Computed values

Within B3PW91, HfZr2SSe5 (Cm) (remark: doubtful: it includes the strain energy of another functional's geometry) is found to have an energy of mixing from Zr3SSe5 and Hf3SSe5 in the P31m structure of 0.232 meV/atom.